Simulation summary

| Formula | Space group | System | Method | Remark | Result |
|---|---|---|---|---|---|
| Cd3Mg2ZnSe5Te | Cm | - | DFT-PBEsol | doubtful | hole mass (harmonic mean over directions) 0.278 m_e |
| CdSn5S6 | C2/m | - | BEEF-vdW | doubtful | hole mass (harmonic mean over directions) 0.277 m_e |
| Hf2N2Se | Immm | - | DFT-r2SCAN | - | hole mass (harmonic mean over directions) 0.392 m_e |
| Cs2SrSn2S4 | C2/m | - | DFT-PBEsol | - | hole mass (harmonic mean over directions) 0.580 m_e |
| MnCr2O8 | P-3 | sheet, 2 layers | rVV10 | doubtful | hole mass (harmonic mean over directions) 8.203 m_e |
| BaSr3Zr2S4Te4 | Amm2 | - | DFT-r2SCAN | doubtful: the gap is so narrow that the bands may be inverted | hole mass (harmonic mean over directions) 0.333 m_e |
| Mg6SeS2Te3 | P31m | - | DFT-PBEsol | doubtful | hole mass (harmonic mean over directions) 0.464 m_e |
| Ge6AsNO8F6 | R3 | - | DFT (LDA) | doubtful | hole mass (harmonic mean over directions) 2.452 m_e |
| MgCd3Zn2Te5Se | Cm | - | DFT-PBEsol | - | hole mass (harmonic mean over directions) 0.223 m_e; energy of mixing from MgCd3Zn2Se6 and MgCd3Zn2Te6 in the Cm structure 20.89 meV/atom |
| K2PbSeTe | P21/m | - | DFT-HSE06 | - | hole mass (harmonic mean over directions) 0.638 m_e |
| Ca3Y3P3TeS2 | Cm | - | AM05 | - | hole mass (harmonic mean over directions) 0.503 m_e |
| MgGa2Se2Te2 | P1 | - | DFT (LDA) | - | hole mass (harmonic mean over directions) 0.587 m_e |
| ordered Zn0.75Hg0.25Se | Cm | - | DFT-PBEsol | - | hole mass (harmonic mean over directions) 0.150 m_e; shear modulus (Hill average) 23.09 GPa; Young's modulus (Hill average) 61.42 GPa; highest zone-centre vibration of the computed cell 217.0 cm⁻¹; energy of mixing from ZnSe and HgSe in the P63mc structure 18.83 meV/atom; Poisson's ratio (Hill average) 0.330 |
| uranyl chloride | R-3m | - | HSE06+D3(BJ) | doubtful | hole mass (harmonic mean over directions) 2.531 m_e |
| Al8P5BiAs2 | Pm | - | DFT-r2SCAN | - | hole mass (harmonic mean over directions) 0.323 m_e; energy of mixing from Al8P5As3 and Al8P5Bi3 in the Pm structure 10.22 meV/atom |
| ZnSiO3 | Pnma | - | TASK | - | hole mass (harmonic mean over directions) 1.929 m_e |